- Au2PbPSb (space group Amm2), +3.6% uniaxial strain along [010]: PET-OMAD-S (machine-learned potential) strain energy 5.616 meV atom⁻¹, longitudinal stress in uniaxial tension (+) or compression (−) 1.888 GPa
- L12 Pt3In (space group Pm-3m): PBE (remark: doubtful) average DOS within approximately ±0.2 eV of the Fermi level 0.778 states/eV per atom, average electron speed at the Fermi level 3.846 10⁵ m/s
- TlAlPAs (space group Pmm2): BLYP (remark: without LO-TO splitting) highest optical phonon frequency at Γ 358 cm-1
- ZnHg₂S₂Se (space group No. 119): PBEsol lattice constant a 4.066 angstrom, c-axis length 17.63 angstrom, density 6.946 g/cm^3, nearest-neighbor distance averaged over all atoms 2.468 angstrom
- Ir₂RuWO₈ (space group No. 47), under biaxial strain of -1.5% in the (001) plane: PBE lattice constant a 3.079 angstrom, b-axis length 6.385 angstrom, c-axis length 6.617 angstrom, density 10.18 g/cm^3, nearest-neighbor distance averaged over all atoms 1.963 angstrom, minimum first-shell coordination distance d_min of Ru 1.933 angstrom
- SnSi₂O₆ (space group No. 5), under biaxial strain of -0.8% in the (001) plane: vdW-DF-cx electron band mass 0.59 m₀
- SnSi₄C₅ (space group No. 156), uniaxially strained by +2% along [1-100]: SevenNet-l3i5 (machine-learned potential) strain energy 4.223 meV atom⁻¹, longitudinal stress in uniaxial tension (+) or compression (−) 5.878 GPa
- CuPbCs₂Br₆ (space group No. 225): PBEsol mean atomic volume 32.3 Å³ per atom
- SnSi3O8 (space group C2), -3.6% biaxial strain in the (001) plane, other dimensions held: HSE06@PBE theoretical E_g^dir 5.350 eV
- PbSi₇C₄Ge₄ (space group No. 156), under 5 GPa pressure: PBEsol average DOS within approximately ±0.4 eV of the Fermi level 0.281 states/eV per atom
- SnTi₂SrO₆ (space group No. 155): PBE (remark: doubtful) electron band mass 0.69 m₀
- As2S3, sheet, -1% uniaxial strain in its plane, at right angles to a shortest lattice vector: PET-MAD-S 1.6 (machine-learned potential) (remark: doubtful: it relaxed to a cell whose proportions differ from the given one's by over 8%; without LO-TO splitting) highest optical phonon frequency at Γ 391 cm-1